First-principles data

tetragonal Cs2Rb4O in I4/mmm, tetragonal by r²SCAN -> crystallographic density Dx 1.94 g cm⁻³, energy above the lowest-energy combination of other phases 52 meV atom⁻¹, E_coh 1.47 eV atom⁻¹, total density of states (TDOS) at EF 0.55 per eV per atom
orthorhombic CsHg2 in Imma, orthorhombic by r²SCAN+rVV10 -> crystallographic density Dx 8.23 g cm⁻³, energy above the lowest-energy combination of other phases -20 meV atom⁻¹, E_coh 1.04 eV atom⁻¹, total density of states (TDOS) at EF 0.62 per eV per atom
rhombohedral SrSn3Se4 in R3m, rhombohedral by r²SCAN+rVV10 -> crystallographic density Dx 5.53 g cm⁻³, energy above the lowest-energy combination of other phases 31 meV atom⁻¹, E_coh 3.80 eV atom⁻¹
Sc9N5 in Cm, no spin by r²SCAN -> crystallographic density Dx 3.67 g cm⁻³, E_coh 5.80 eV atom⁻¹, total density of states (TDOS) at EF 0.595 per eV per atom
orthorhombic Eu2Ni2Hg in Cmmm, orthorhombic by r²SCAN -> crystallographic density Dx 9.43 g cm⁻³, energy above the lowest-energy combination of other phases 59 meV atom⁻¹, E_coh 3.11 eV atom⁻¹, total density of states (TDOS) at EF 1.02 per eV per atom
orthorhombic TiNbB2 in Amm2, orthorhombic by r²SCAN+rVV10 -> crystallographic density Dx 6.16 g cm⁻³, energy above the lowest-energy combination of other phases -1 meV atom⁻¹, E_coh 6.97 eV atom⁻¹, total density of states (TDOS) at EF 0.40 per eV per atom
orthorhombic MnAl3 in Cmcm, orthorhombic by r²SCAN -> crystallographic density Dx 3.71 g cm⁻³, energy above the lowest-energy combination of other phases 97 meV atom⁻¹, E_coh 3.63 eV atom⁻¹, total density of states (TDOS) at EF 0.38 per eV per atom; vs experiment: MnAl3 (phase not stated): density 3.896 g/cm³ (X-ray)
ScGeO3 in P-31m by r²SCAN -> crystallographic density Dx 3.93 g cm⁻³, energy above the lowest-energy combination of other phases 90 meV atom⁻¹, E_coh 5.97 eV atom⁻¹
MgPtSi in Pnma by r²SCAN -> crystallographic density Dx 8.56 g cm⁻³, energy above the lowest-energy combination of other phases 2 meV atom⁻¹, E_coh 4.79 eV atom⁻¹, total density of states (TDOS) at EF 0.27 per eV per atom
tetragonal LiPd5Cu2 in I4/mmm, tetragonal by r²SCAN -> crystallographic density Dx 10.04 g cm⁻³, energy above the lowest-energy combination of other phases 17 meV atom⁻¹, E_coh 3.92 eV atom⁻¹, total density of states (TDOS) at EF 0.58 per eV per atom
monoclinic Ba3Pt2O7 in Cc, monoclinic by r²SCAN+rVV10 -> crystallographic density Dx 7.95 g cm⁻³, energy above the lowest-energy combination of other phases 87 meV atom⁻¹, E_coh 5.14 eV atom⁻¹; vs experiment: Ba3Pt2O7 (hexagonal, P-62c): density 7.99 g/cm³
rhombohedral ScIn3S6 in R-3, rhombohedral by r²SCAN+rVV10 -> crystallographic density Dx 4.44 g cm⁻³, energy above the lowest-energy combination of other phases 20 meV atom⁻¹, E_coh 4.17 eV atom⁻¹
triclinic Mg4ZrTi5O16 in P1, triclinic by r²SCAN -> crystallographic density Dx 3.88 g cm⁻³, energy above the lowest-energy combination of other phases 79 meV atom⁻¹, E_coh 6.36 eV atom⁻¹
rhombohedral YIn in R3m, rhombohedral, no spin by r²SCAN -> crystallographic density Dx 6.34 g cm⁻³, E_coh 3.81 eV atom⁻¹, total density of states (TDOS) at EF 0.76 per eV per atom
monoclinic Sm(IO3)3 in P2_1/c, monoclinic by r²SCAN -> crystallographic density Dx 5.44 g cm⁻³, energy above the lowest-energy combination of other phases 6 meV atom⁻¹; vs experiment: Sm(IO3)3 (phase not stated): density 5.58 g/cm³ (calculated X-ray density)
cubic CoNiGa2 in Fm-3m, cubic by r²SCAN -> crystallographic density Dx 8.94 g cm⁻³, energy above the lowest-energy combination of other phases 33 meV atom⁻¹, E_coh 4.05 eV atom⁻¹, total density of states (TDOS) at EF 0.23 per eV per atom
M'-type LuTaO4 by r²SCAN+U -> crystallographic density Dx 9.77 g cm⁻³, energy above the lowest-energy combination of other phases -64 meV atom⁻¹; vs experiment: LuTaO4 (phase not stated): density 9.75 g/cm³
tetragonal RePt8 in I4/mmm, tetragonal by r²SCAN -> crystallographic density Dx 21.21 g cm⁻³, energy above the lowest-energy combination of other phases 12 meV atom⁻¹, E_coh 5.94 eV atom⁻¹, total density of states (TDOS) at EF 1.13 per eV per atom
KLiTe2 in I-4m2 by r²SCAN+rVV10 -> crystallographic density Dx 3.91 g cm⁻³, energy above the lowest-energy combination of other phases 105 meV atom⁻¹, E_coh 2.76 eV atom⁻¹
tetragonal Y5SiS4 in I4/m, tetragonal by r²SCAN+rVV10 -> crystallographic density Dx 4.58 g cm⁻³, energy above the lowest-energy combination of other phases 0 meV atom⁻¹, E_coh 5.97 eV atom⁻¹, total density of states (TDOS) at EF 0.33 per eV per atom
triclinic SnVO4 in P-1, triclinic by r²SCAN+U -> crystallographic density Dx 5.98 g cm⁻³, energy above the lowest-energy combination of other phases 43 meV atom⁻¹
tetragonal In2MoO6 in P4_2/mnm, tetragonal by r²SCAN+rVV10 -> crystallographic density Dx 6.37 g cm⁻³, energy above the lowest-energy combination of other phases 45 meV atom⁻¹, E_coh 5.08 eV atom⁻¹
tetragonal Mg8AlSn7As16 in I-4, tetragonal by HSEsol -> crystallographic density Dx 4.38 g cm⁻³, energy above the lowest-energy combination of other phases 37 meV atom⁻¹
orthorhombic LaPtAl in Pnma, orthorhombic by r²SCAN -> crystallographic density Dx 9.20 g cm⁻³, energy above the lowest-energy combination of other phases -20 meV atom⁻¹, E_coh 5.53 eV atom⁻¹, total density of states (TDOS) at EF 0.45 per eV per atom
Sr2Rh2Zn in Immm by r²SCAN -> crystallographic density Dx 6.61 g cm⁻³, energy above the lowest-energy combination of other phases -1 meV atom⁻¹, E_coh 3.56 eV atom⁻¹, total density of states (TDOS) at EF 0.41 per eV per atom
cubic ordered Cd0.125Zn0.875S in F-43m, cubic by r²SCAN -> crystallographic density Dx 4.23 g cm⁻³, energy above the lowest-energy combination of other phases 15 meV atom⁻¹, E_coh 3.13 eV atom⁻¹
HfSn2Se4 in R-3m by r²SCAN+rVV10 -> crystallographic density Dx 6.15 g cm⁻³, energy above the lowest-energy combination of other phases 70 meV atom⁻¹, E_coh 4.36 eV atom⁻¹, total density of states (TDOS) at EF 0.12 per eV per atom
Cu3MgFe2O8 in C2/m by r²SCAN+U -> crystallographic density Dx 5.28 g cm⁻³, energy above the lowest-energy combination of other phases 55 meV atom⁻¹, total density of states (TDOS) at EF 0.06 per eV per atom
tetragonal ordered Mg0.8Hg0.2S in I-4, tetragonal by r²SCAN+rVV10 -> crystallographic density Dx 3.31 g cm⁻³, energy above the lowest-energy combination of other phases 55 meV atom⁻¹, E_coh 3.68 eV atom⁻¹
cubic Ca6VO8 in Fm-3m, cubic by r²SCAN -> crystallographic density Dx 3.36 g cm⁻³, energy above the lowest-energy combination of other phases 32 meV atom⁻¹, E_coh 5.78 eV atom⁻¹
triclinic Al7W12MoO48 in P1, triclinic by r²SCAN -> crystallographic density Dx 5.08 g cm⁻³, energy above the lowest-energy combination of other phases 25 meV atom⁻¹, E_coh 6.40 eV atom⁻¹
rhombohedral Hf6Zr3N in R-3m, rhombohedral by r²SCAN+rVV10 -> crystallographic density Dx 10.94 g cm⁻³, energy above the lowest-energy combination of other phases 25 meV atom⁻¹, E_coh 6.71 eV atom⁻¹, total density of states (TDOS) at EF 0.59 per eV per atom